DFT results

underdense amorphous InGaZnO₄ of density 5.53 g/cm³, O atom (bonded to 1 In and 2 Zn at 1.96 to 2.06 Å), defect-free quenched configuration #6 by HSE06 on r2SCAN geometries (remark: such values missed their lab check; a learned potential made the glass) -> ¹⁷O quadrupolar coupling constant C_Q 4.49 MHz
amorphous In-Ga-Zn oxide (In:Ga:Zn = 5:1:3), O atom (bonded to 1 In and 2 Ga; 2.58 Å from the defect) at interstitial H (charge +1; as a hydroxyl; nearest metals Zn at 2.3 Å, In at 2.6 Å, In at 2.7 Å, In at 2.7 Å and Zn at 3.0 Å) by LAK on r2SCAN geometries (remark: such values missed their lab check; a learned potential made the glass) -> ¹⁷O quadrupolar coupling constant C_Q 5.00 MHz